We ran transition-state theory on rev-vdW-DF2//r2SCAN+rVV10 (no better than guessing on published processes) on the initial uptake of tricarbonyl(trimethylenemethane)ruthenium after the inhibitor CF3COOH (100 Pa; a layer with a one-molecule gap in each cell wherever it stays) on adsorbate-free TiN(100) paired with non-crystalline SiO₂ bearing 4.1 OH per square nanometre (precursor supplied at 10 Pa) (remark: this method missed its lab check on sticking probabilities; first steps on ideal surfaces, not a film's selectivity; one patch of a glass that a learned potential made; the limits are for a further step that takes 1 s or no time; the reference surface relaxed to a lower form; the slab has a lower form; this approach missed its lab check on selectivity; uptake on TiN(100) is rough) and found that its log₁₀ of uptake rate on TiN(100) over SiO₂ (lower limit, 150 °C) is -19.6, its log₁₀ of uptake rate on TiN(100) over SiO₂ (lower limit, 250 °C) is -18.4, its log₁₀ of uptake rate on TiN(100) over SiO₂ (lower limit, 350 °C) is -17.3, its log10(r_TiN(100)/r_SiO₂) upper bound (150 °C) is -8.8, its log10(r_TiN(100)/r_SiO₂) upper bound (250 °C) is -5.1 and its log10(r_TiN(100)/r_SiO₂) upper bound (350 °C) is -2.4.